DFT results

| Compound | Space group | Case | Functional | Remark | Result |
|---|---|---|---|---|---|
| SrNd2Co2Si3O12 | I41/acd | V_O^{×} center | r2SCAN+U | 4f moments left out | change of the net moment by a vacancy 0.00 μB |
| Mn2Pt5Cu | Cmmm | - | r2SCAN meta-GGA | - | energy of formation -0.49 eV per atom |